GdDyBr6 [C2] by r2SCAN+rVV10 -> site moments without the 4f moments of Dy (Gd) 6.97 μB